Simulation summary

According to PBE, GaB₃As₄ in R3m, #160 has a density ρ of 5.183 g/cm3, a mean NN distance of 2.122 Å, an a-axis lattice constant of 3.548 Å, a c-axis lattice parameter of 35.42 Å and an average of the 4 shortest interatomic distances from the B site of 2.137 Å.
According to rev-vdW-DF2, ZrSn₂S₅Se in P3m1, #156 has a density ρ of 4.488 g/cm3, a mean NN distance of 2.603 Å, an a-axis lattice constant of 3.704 Å, a c-axis lattice parameter of 17.69 Å and an average of the 6 shortest interatomic distances from the Zr site of 2.577 Å.